Calculated properties

asymmetric Σ75 boundary between bcc Mo grains with (3 -4 0) and (2 -11 10) boundary planes, misorientation 52.2°, with an interstitial O atom (MLIP stability rank 2/142 (rank 1 most stable), solute coverage 0.67 atoms/nm²) was studied in PBEsol + Landauer transport (remark: the same calculation in r2SCAN missed its lab check on pure metals' clean boundaries), where its ΔRA relative to the clean boundary equals 0.014 fΩ m², its specific resistance equals 0.920 fΩ m², its mean electron reflectance with the (3 -4 0) grain as the incident side equals 53.2 %, its mean electron reflectance with the (2 -11 10) grain as the incident side equals 52.5 % and its area-normalized Landauer conductance equals 0.5738 ×10¹⁵ S/m². scission of surface-bound Al(CH3)BrCl into surface-bound AlBrCl and CH3 on the Al/Sc termination of Al3Sc(111) was studied in r2SCAN+rVV10//rev-vdW-DF2 (remark: this method puts whole depositions too far uphill), where its energy change of the surface reaction, each species adsorbed on its own equals 0.28 eV. Within LAK on r2SCAN geometries, a Zn atom (bonded to 5 O; 3.68 Å from the defect) at an O vacancy (charge 0; the missing O was bonded to 4 In; nearest metals In at 1.8 Å, In at 2.0 Å, In at 2.8 Å, In at 2.8 Å and In at 3.7 Å) in a-InZnO (In:Zn = 5:1) (remark: such values missed their lab check; a learned potential made the glass; the structure isn't a minimum in HSE06; it may ionize in a larger cell; includes a lasting rearrangement of the glass) is found to have a C_Q(⁶⁷Zn) of -28.0 MHz. Within LAK on r2SCAN geometries, an In atom (neighbours O at 2.16, 2.17, 2.18, 2.20 and 2.31 Å; nearest metal Ga at 2.97 Å; 2.13 Å from the defect) at an O vacancy (charge +1; the missing O was bonded to 1 In, 1 Ga and 2 Zn; nearest metals Ga at 1.6 Å, In at 2.1 Å, Zn at 2.2 Å, Zn at 2.9 Å and Zn at 2.9 Å) in amorphous In-Ga-Zn-O (In:Ga:Zn = 5:1:6) (remark: not checked against measurements; a learned potential made the glass; it may ionize in a larger cell; the isotropic part lacks core polarization; this form is never the stable one in HSE06) is found to have a ¹¹⁵In isotropic hyperfine coupling constant of 1269 MHz, a ¹¹⁵In A-tensor principal value (smallest by absolute value) of 1212 MHz, an intermediate-magnitude principal value of the ¹¹⁵In hyperfine tensor of 1212 MHz and a largest-magnitude eigenvalue of the In-115 hyperfine matrix of 1384 MHz.